Simulation summary

[r2SCAN] amorphous In-Ga-Zn oxide (In:Ga:Zn = 1:3:2), O atom (of a hydroxyl; neighbours Ga at 1.90 Å (which has 4 O), Ga at 1.96 Å (4 O); H at 0.991 Å; 0.99 Å from the defect) at interstitial H (charge -1; as a hydroxyl; nearest metals Ga at 2.4 Å, Ga at 2.5 Å, Ga at 2.5 Å, Ga at 2.7 Å and In at 3.3 Å) (remark: such values missed their lab check; a learned potential made the glass; it may ionize in a larger cell; metals trap two of the electrons, and in HSE06 such forms are almost never as stable as charge +1): quadrupole coupling C_Q of ¹⁷O = 6.53 MHz, field-gradient asymmetry η = 0.41